Q: What does HSE06 ΔSCF on r2SCAN+rVV10 geometries give for a C atom (in C2H6GaO3; bonded to 3 H and Ga) of the adsorbed product of the step O-GaMe2* + O3 → O-GaMe(OOOMe)* (earlier: GaMe3 binds at O-H and loses Me as CH4) on hydroxylated β-Ga2O3(010) (5.8 terminal OH/nm², 5.8 bridging OH/nm²) (coverage 0.73 per nm²) (remark: its lab check passed, but had no case like this; the product may have lower forms)?
A: The BE(C 1s) relative to E_vac of the surface prior to adsorption (single-line experimental calibration) is 289.55 eV.

Q: What does RPBE ΔSCF on r2SCAN+rVV10 geometries give for a C atom (bonded to H and 2 C; one of 4 alike) of intact adsorbed benzotriazole on Si-terminated bare CoSi2(111) surface (outermost trilayer Si-Co-Si) (coverage 0.91 per nm²) (remark: its lab check passed, but had no case like this)?
A: The BE(C 1s) relative to the Fermi edge with single-line experimental calibration is 284.55 eV.

Task: estimate the r2SCAN ΔSCF on r2SCAN+rVV10 geometries result for a C atom (in C4H10Al; bonded to 3 H and C; one of 2 alike) of reacted AlEt3 (split into C4H10Al (on Ge) and C2H5 (on Ge)) on Ge(100)-p(2×2) (clean, buckled dimers) (coverage 0.78 per nm²) (remark: its lab check passed, but had no case like this; other products may be lower).
Answer: BE(C 1s) relative to E_vac of the surface prior to adsorption (single-line experimental calibration) 289.34 eV

Task: estimate the HSE06 ΔSCF on r2SCAN+rVV10 geometries result for a C atom (bonded to H and 2 C; one of 5 alike) of intact adsorbed aniline on clean α-Al2O3(1-102) slab (coverage 0.82 per nm²).
Answer: BE(C 1s) relative to E_vac of the surface prior to adsorption (single-line experimental calibration) 290.29 eV

Q: What does HSE06 ΔSCF on r2SCAN+rVV10 geometries give for a C atom (in CH3; bonded to 3 H, and to Zn of the surface) of reacted AlMe3 (split into C2H6Al (on O) and CH3 (on Zn)) on hydroxylated wurtzite ZnO(0001) (5.6 bridging OH/nm²) (coverage 0.92 per nm²) (remark: its lab check passed, but had no case like this; the slab has an unscreened polarization field; the slab's own field lowers the top's lines by roughly 0.2 eV against the substrate's; other products may be lower)?
A: The BE(C 1s) relative to E_vac of the surface prior to adsorption (single-line experimental calibration) is 286.33 eV.

Task: estimate the PBEsol ΔSCF on r2SCAN+rVV10 geometries result for a C atom (in C2H6N; bonded to 3 H and N; one of 2 alike) of the adsorbed product of the step Hf(NMe2)4 → Hf(NMe2)3* + NMe2* on adsorbate-free Pt (111) facet (coverage 0.94 per nm²) (remark: its lab check passed, but had no case like this; the program warned about the relaxation's electronic state; the product may have lower forms).
Answer: BE(C 1s) relative to the Fermi edge with single-line experimental calibration 284.82 eV

Q: What does HSE06 ΔSCF on r2SCAN+rVV10 geometries give for a C atom (in a molecule with no bond to the surface; bonded to 3 H and Si; one of 2 alike) of intact adsorbed SiMe2(NMe2)2 on amorphous Si3N4 with 4.3 NH2 and 4.3 NH per nm² (coverage 0.86 per nm²) (remark: its lab check passed, but had no case like this; one small patch, and a learned potential made the glass; the surface is metastable, as it has a lower form)?
A: The BE(C 1s) relative to E_vac of the surface prior to adsorption (single-line experimental calibration) is 289.04 eV.

Task: estimate the PBEsol ΔSCF on r2SCAN+rVV10 geometries result for a C atom (in C5O5W; bonded to O and W; one of 3 alike) of the adsorbed product of the step W(CO)6 → W(CO)5* + CO* on bare Ir(111) (coverage 0.98 per nm²) (remark: its lab check passed, but had no case like this; the product may have lower forms).
Answer: BE(C 1s) relative to the Fermi edge with single-line experimental calibration 285.70 eV

Task: estimate the PBEsol ΔSCF on r2SCAN+rVV10 geometries result for a C atom (in CH4AlO; bonded to 3 H and Al) of the adsorbed product of the step O-AlMe2* + H2O → O-AlMe(OH)* + CH4 (earlier: AlMe3 monomer binds at O-H and loses Me as CH4) on hydroxylated hexagonal La2O3(0001), with 10.0 OH per nm² (coverage 0.83 per nm²) (remark: its lab check passed, but had no case like this; one of several forms of this termination; the surface is metastable, as it has a lower form; the product may have lower forms; a little less sure, as it converged slowly).
Answer: BE(C 1s) relative to E_vac of the surface prior to adsorption (single-line experimental calibration) 287.85 eV

Q: What does HSE06 ΔSCF on r2SCAN+rVV10 geometries give for a C atom (in C4H13N2OSn; bonded to 3 H and N; one of 4 alike) of the adsorbed product of the step O-Sn(NMe2)3* + H2O → O-Sn(NMe2)2(OH)* + HNMe2 (earlier: Sn(NMe2)4 binds at O-H and loses NMe2 as HNMe2) on In2O3(111) (bixbyite, hydroxylated, bridging OH: 3.4 nm⁻²) (coverage 0.56 per nm²) (remark: its lab check passed, but had no case like this; the product may have lower forms)?
A: The BE(C 1s) relative to E_vac of the surface prior to adsorption (single-line experimental calibration) is 289.75 eV.

Q: What does r2SCAN ΔSCF on r2SCAN+rVV10 geometries give for a C atom (in C4H12NSi; bonded to 3 H and C; one of 2 alike) of the adsorbed product of the step O-H* + SiH2(NEt2)2 → O-SiH2(NEt2)* + HNEt2 on hydroxylated m-HfO2(-111) with 2.3 terminal OH, 2.3 bridging OH and 2.3 H2O per nm² (coverage 0.76 per nm²) (remark: its lab check passed, but had no case like this; the product may have lower forms)?
A: The BE(C 1s) relative to E_vac of the surface prior to adsorption (single-line experimental calibration) is 289.76 eV.

Q: What does r2SCAN ΔSCF on r2SCAN+rVV10 geometries give for a C atom (in C8H23OSb2Si2; bonded to 3 H and Si; one of 6 alike) of the adsorbed product of the step O-Sb(OEt)2* + Sb(SiMe3)3 → O-Sb(OEt)(Sb(SiMe3)2)* + SiMe3(OEt) (earlier: Sb(OEt)3 binds at O-H and loses OEt as EtOH) on hydroxylated α-cristobalite SiO2(101) (single silanols, 4.9 OH/nm²) (coverage 0.61 per nm²) (remark: its lab check passed, but had no case like this; the product may have lower forms; less sure, as electrons probably drifted into a level that the hole pulls down)?
A: The BE(C 1s) relative to E_vac of the surface prior to adsorption (single-line experimental calibration) is 289.82 eV.